Computed values

BaLaSe₂F (P4/nmm); r2SCAN+rVV10; m_e* 0.47 m₀
TlCr₃S₅ (C2/m); r²SCAN; m_e* 2.50 m₀
Ge₂OF₂ (C2/m); r2SCAN+rVV10; m_e* 1.40 m₀
La₂NiCoO₆ (R3̄); r2SCAN+U; m_e* 1.10 m₀